Simulation summary

[r²SCAN] Ni3Sn2In2 [C2/m]: atomic volume = 17.8 Å3/atom
[r²SCAN] H1 N1 Nb1 [No. 31], lattice fixed to that of NbNF: theoretical electronic band gap = 0.00 eV
[LDA (VWN)] tetragonal molybdenum(IV) oxide: density of electronic states g(E) within roughly 0.2 eV on either side of the Fermi level = 1.131 states/eV per atom, maximum site-projected spin moment = 0.000 μB
[PBE] Co4 Mn1 Pd2 Pt1 [No. 47]: net spin moment = 1.44 μ_B/atom